Computed values

According to r2SCAN0, CaMgSn2O6 (R3) has a theoretical band gap Eg of 5.68 eV.
At the evGW0@PBEsol level, Mg4CdHgZn2Se8 (Pm) shows a theoretical band gap Eg of 1.83 eV.
According to PBEsol+DMFT, TaNbSnTe6 (Cm) has a theoretical band gap Eg of 0.00 eV.
According to DFT (PBEsol), the (001) surface of Mn4GeS8 (F-43m) (9.3 Å film) has a theoretical band gap Eg of 0.00 eV.
At the hybrid DFT (HSE06) level, a (10-10)-oriented Sc3Ir2Co surface (P-3m1) (7.7 Å thick) shows a theoretical band gap Eg of 0.00 eV.
According to MN12-SX, CsKS (Pnma) has a theoretical band gap Eg of 2.85 eV.
At the DSH level, Sr2ZnO3 (Immm) shows a theoretical band gap Eg of 3.45 eV.
According to HSE06+D3, Hf3Se4Te2 (C2/m) has a theoretical band gap Eg of 0.48 eV.